Simulation summary

Neutral H at an interstitial site (H_i) in SZn (No. 136) (periodic cell with 32 atoms) was studied in LAK, where its total spin magnetic moment of the cell equals 1 Bohr magnetons and its largest local magnetic moment (spin contribution) equals 0.262 Bohr magnetons.

Within LDA, As at the Se position (As_Se) (next to 3 Ga) in GaIn3Se2Te2 (No. 156) (1 out of 8) (remark: doubtful: it includes the strain energy of another functional's geometry) is found to have an energy of substitution of 0.9 eV.